Computed values

HISS run on Ba2Mg3CdGe4 (C222) finished: volume = 25 Å³ per atom
HSE run on YIn3GaN5 (R3m) (remark: without LO-TO splitting) finished: highest zone-center phonon = 683 cm⁻¹
r²SCAN run on InGa2Sb2P (Cmc21) finished: density = 5.314 g/cm³, mean distance to the nearest neighbour = 2.506 Å, lattice constant a = 4.242 Å, lattice constant b = 22.09 Å, lattice constant c = 7.052 Å, mean distance from P to its 4 nearest neighbours = 2.466 Å
GGA-PBEsol run on InAl5GaP4Sb3 (Cm) finished: Vickers hardness (empirical estimate) = 5.354 GPa, longitudinal speed of sound in a polycrystal = 5.356 km/s, transverse speed of sound in a polycrystal = 3.000 km/s, elastic Debye temperature = 343.0 K
r²SCAN run on RbTaAs2 (I-42d) finished: formation energy = -0.3 eV per atom
r²SCAN run on YAgTiS4 (Imma), with the lattice vectors of YAgHfS4 finished: calculated band gap = 0.4 eV
GGA-PBEsol run on TaW2VP4 (P-6m2) finished: volume = 14 Å³ per atom
HSE run on Sr2MgAl (P4mm) finished: mean Fermi velocity = 4.745 10⁵ m/s
Stillinger-Weber (force field) run on Cd2Zn4SeS5 (P1), +2% uniaxial strain along [001] finished: volume = 22 Å³ per atom
GGA-PBEsol run on Be3HgTe4 (P-43m), -1.5% biaxial strain in the (110) plane finished: energy relative to the unstrained cell = 3.808 meV/atom, mean in-plane stress, positive in tension = -1.634 GPa
SOGGA run on Ga4AlAsBi4 (R3m) (remark: doubtful: it includes the strain energy of another functional's geometry) finished: formation energy = 0.1 eV per atom
GGA-PBEsol run on RbHI2 (I4/mcm) finished: elastic constant C33 = 11.58 GPa, elastic constant C44 = 4.14 GPa, Poisson's ratio (Hill average) = 0.277, longitudinal speed of sound in a polycrystal = 2.077 km/s, transverse speed of sound in a polycrystal = 1.153 km/s, elastic Debye temperature = 115.2 K